With r2SCAN+rVV10 shifted to the HSE06 gap, we obtain for Br4 Ga1 Tl1 (P2₁/c) a refractive index extrapolated to infinite wavelength of 1.96, an optical permittivity ε_opt of 3.82, an optical constant n at 589 nm of 2.01, a static electronic birefringence of 0.025, a refractive-index anisotropy at 589 nm of 0.028 and an Abbe number (ν_d) of 25.